DFT results

amorphous SiO2 surface with an OH density of 4.1 nm⁻², etch step (*O)SiF3 + HF(g) → *OH + SiF4(g) (HF breaking the last Si-O back bond; once the site has reacted with 2 HF), reactant-state bonds at one Si centre: r(Si–F) = 1.57/1.57/1.57 Å, r(Si–O) = 1.59 Å, cell area = 1.45 nm²
functional: HSE06-D3(BJ)//r2SCAN+rVV10
remark: not checked against measurements; a better way to the gas may need less; one patch of a glass that a learned potential made; one site of one small amorphous model; the surface is metastable, as it has a lower form
E_des of the gaseous product: 0.33 eV

H-terminated Si(001)-(2×1), reaction H* + H* → H2(g) (recombinative desorption; both atoms leave one Ge atom) with both atoms from the first of two neighbouring top atoms that aren't dimerised (GeH-H and GeH-H), 2.36 nm² surface cell
functional: HSE06-D3(BJ)//r2SCAN+rVV10
remark: not checked against measurements; includes a rearrangement after desorption
product desorption energy: -0.12 eV

H-covered Si(001)-2×1 with unrebonded SB steps, reaction H* + H* → H2(g) (recombinative desorption) at two neighbouring atoms of a step's edge (Ge-H and Ge-H), 4.73 nm² cell
functional: r2SCAN+rVV10
remark: not checked against measurements; a state with two lone dangling bonds may have a lower, spin-polarized form; includes a rearrangement after desorption; its electronic state is in doubt
product desorption energy: -0.14 eV

β-phase Si3N4(0001) with surface group densities of 6.0 nm⁻² (NH2) and 6.0 nm⁻² (NH), reaction N-Ti(NMe2)3* + NH3 → N-Ti(NH2)(NMe2)2* + HNMe2 (co-reactant's ligand exchange; following N-H* + Ti(NMe2)4 → N-Ti(NMe2)3* + HNMe2; the grafted Ti is bonded to one NH of the surface), 1.50 nm² surface cell
functional: ωB97M-V//r2SCAN+rVV10 with a CCSD(T) cluster correction
remark: not checked against measurements; includes a rearrangement after desorption
product desorption energy: -0.17 eV